DFT results

PBEsol predicts that PdPtAgHf (Pmmm, orthorhombic) has a lowest optical-branch frequency at the BZ center (negative for an imaginary mode) of 82.01 cm-1.
r2SCAN gives Nb4N5 (I4/m) (+0.75% uniaxial strain along [100]) a lowest optical-branch frequency at the BZ center (negative for an imaginary mode) of 121.3 cm-1.